When the Al + Nb system (two neutral atoms in free space) (lowest electronic state found, relative to the separate atoms) is calculated with scalar-relativistic CCSD(T) (remark: not checked against measurements), the pair interaction energy at an interatomic distance of 0.25 Å is 6096.2 eV, the pair interaction energy at an interatomic distance of 0.3 Å is 3970.8 eV, the pair interaction energy at an interatomic distance of 0.35 Å is 2731.0 eV, the pair interaction energy at an interatomic distance of 0.4 Å is 1965.0 eV, the pair interaction energy at an interatomic distance of 0.45 Å is 1447.0 eV and the pair interaction energy at an interatomic distance of 0.5 Å is 1061.7 eV.
When an O vacancy with added 2 H near the interface of amorphous SiO2 on amorphous InGaZnO4 (model 2) (2.3 Å into the amorphous InGaZnO4 from interface 1) is calculated with HISS (remark: one site in one model; shallow levels aren't counted; the passivant doesn't stay bonded at the defect; the defect moves or rebonds away from this site; its depth differs with its charge), the Fermi-level-independent charge state in the band gap of amorphous InGaZnO4 is 4 e.